Computed values

Calculations on a neutral Ni-on-Cu antisite in Ni2CuAl2 [R3m] (35-atom cell, from the pure elements) with r²SCAN+rVV10 yield a formation energy E$_{f}$ of -0.19 eV.
With SevenNet-l3i5+D3(BJ) (machine-learned potential), we obtain for a neutral S vacancy (site 4 of 7) in a sheet of Hf4S7Se (36-atom cell, from the pure elements) a formation energy E$_{f}$ of 2.72 eV.
With r2SCAN meta-GGA, we obtain for a neutral Pt-on-Nb antisite in Nb3Mo3PtAl [R3] (32-atom cell, from the pure elements) a formation energy E$_{f}$ of -0.48 eV.
Calculations on a neutral Nb-site vacancy (site 1 of 4) in C1 Hf2 N5 Nb4 [P3m1] (48-atom supercell, elemental reference states) with r²SCAN+SOC (remark: doubtful: it includes the strain energy of another functional's geometry) yield a formation energy E$_{f}$ of 4.20 eV.
With PET-MAD-S 1.6 (machine-learned potential), we obtain for a neutral Ta-site vacancy in Mo3 Ta2 [R$\bar{3}$m] (35-atom cell, Ta-rich growth conditions) a formation energy E$_{f}$ of 4.08 eV.
Calculations on a neutral Pt antisite on the Co site in Co1 Ni6 Pt1 [P4/mmm] (32-atom supercell, elemental reference states) with DFT (PBEsol) yield a formation energy E$_{f}$ of -0.20 eV.
Calculations on a neutral B-site vacancy in B2 C1 V5 [I4/mcm] (32-atom supercell, elemental reference states) with PET-OMAD-S (machine-learned potential) yield a formation energy E$_{f}$ of 3.15 eV.
Calculations on a neutral vanadium-site vacancy (next to 4 Ru and 4 V) in Ru1 V3 [Fm$\bar{3}$m] (32-atom cell, Ru-rich growth conditions) with HSE06 hybrid DFT (remark: doubtful: it includes the strain energy of another functional's geometry) yield a formation energy E$_{f}$ of 3.26 eV.
Calculations on a neutral As-site vacancy (site 5 of 7) in Al4 As7 In4 P1 [R3m] (48-atom supercell, elemental reference states) with DFT-LDA (remark: doubtful: it includes the strain energy of another functional's geometry) yield a formation energy E$_{f}$ of 2.62 eV.
Calculations on a neutral Cd antisite on the Hg site (next to 3 S and 1 Te) in Cd2 Hg2 S3 Te1 [Pm] (32-atom supercell, elemental reference states) with r2SCAN meta-GGA yield a formation energy E$_{f}$ of -1.09 eV.
Calculations on a neutral P-site vacancy (site 5 of 5) in Al1 As2 Ga6 P5 [Cm] (42-atom supercell, elemental reference states) with r2SCAN meta-GGA yield a formation energy E$_{f}$ of 4.27 eV.
Calculations on a neutral Co vacancy in RuCo2PtAl4 [Cmmm] (32-atom cell, from the pure elements) with DFT (PBEsol) yield a formation energy E$_{f}$ of 1.15 eV.
Calculations on a neutral S vacancy (3-fold site) in ZrSnS2Se2 [Cc] (24-atom cell, from the pure elements) with DFT-LDA (remark: doubtful: it includes the strain energy of another functional's geometry) yield a formation energy E$_{f}$ of 1.42 eV.
With DFT (PBEsol), we obtain for a neutral O interstitial in IrCoPbO6 [P312] (27-atom cell, from the pure elements) (remark: doubtful) a formation energy E$_{f}$ of 1.19 eV.
With r2SCAN meta-GGA, we obtain for a neutral Ni-on-Si antisite in HfNi4Si2 [P42/mnm] (28-atom cell, from the pure elements) a formation energy E$_{f}$ of 2.06 eV.
With HSE06 hybrid DFT, we obtain for a neutral Al-site vacancy (site 4 of 9) in Al9 Ni1 Pt5 [P3m1] (45-atom supercell, elemental reference states) (remark: doubtful: it includes the strain energy of another functional's geometry) a formation energy E$_{f}$ of 2.65 eV.
Calculations on a neutral Ni-site vacancy (site 3 of 3) in Fe5 Mn1 Ni3 Pd3 [Cm] (36-atom supercell, elemental reference states) with MACE-MPA-0 (machine-learned potential) yield a formation energy E$_{f}$ of 1.77 eV.
With PET-OMAD-S (machine-learned potential), we obtain for a neutral Sn vacancy in In10Sn4Bi [I4/m] (30-atom cell, from the pure elements) a formation energy E$_{f}$ of 0.42 eV.
With DFT (PBEsol), we obtain for a neutral O interstitial in NaScBi2O6 [R3] (30-atom cell, from the pure elements) a formation energy E$_{f}$ of 0.69 eV.
With MACE-MPA-0 (machine-learned potential), we obtain for a neutral Mg-site vacancy (site 3 of 3) in In1 Mg5 [Cmmm] (36-atom cell, In-rich growth conditions) a formation energy E$_{f}$ of 0.61 eV.
With SOGGA11, we obtain for a neutral Pd antisite on the Mg site in Ag1 Mg1 Pd1 Pt1 [Pmmm] (32-atom supercell, elemental reference states) (remark: doubtful: it includes the strain energy of another functional's geometry) a formation energy E$_{f}$ of 1.86 eV.
With DFT (PBEsol), we obtain for a neutral S-site vacancy (4-fold site) in Au1 K1 S3 [C2/c] (30-atom supercell, elemental reference states) a formation energy E$_{f}$ of 0.40 eV.
Calculations on a neutral Ge-site vacancy in Ag1 Cu1 Ge1 Hg1 Se4 [I$\bar{4}$] (32-atom supercell, elemental reference states) with SG4 (remark: doubtful: it includes the strain energy of another functional's geometry) yield a formation energy E$_{f}$ of 2.73 eV.
Calculations on a neutral Sc-site vacancy (site 2 of 2) in N4 Sc3 Ti1 [Cmmm] (32-atom supercell, elemental reference states) with DFT (PBEsol) yield a formation energy E$_{f}$ of 6.30 eV.